Simulation summary

compound, space group, case, functional, remark, result
LiInO2, I41/amd, -1.2% biaxial strain in the (001) plane, PBEsol, -, orientationally averaged effective hole mass (harmonic average) 0.931 m0; E_strain 2.309 meV/atom; average of the two in-plane principal stresses (tension taken as positive) -2.754 GPa
trigonal YScIn2O6 (yttrium scandium indium oxide), "P-3m1, #164", -, PBEsol, doubtful, orientationally averaged effective hole mass (harmonic average) 1.305 m0
monoclinic ZrTiSn2S8 (zirconium titanium tin sulfide), "C2/m, #12", -, r2SCAN, doubtful, orientationally averaged effective hole mass (harmonic average) 0.432 m0
cubic TiSiO4, "F-43m, #216", -, WC, doubtful, orientationally averaged effective hole mass (harmonic average) 1.597 m0
cubic Bi2O3 (bismuth oxide), "Fd-3m, #227", -, r2SCAN+D3(BJ), -, orientationally averaged effective hole mass (harmonic average) 3.230 m0
trigonal Rb2SnF6 (rubidium tin fluoride), "P-3m1, #164", -, PBE, doubtful, orientationally averaged effective hole mass (harmonic average) 8.073 m0
monoclinic Li4GeCO6, "C2, #5", 4 GPa, PBEsol, -, orientationally averaged effective hole mass (harmonic average) 1.869 m0
trigonal ZrSi3C4, "P3m1, #156", -, PBE, -, orientationally averaged effective hole mass (harmonic average) 0.459 m0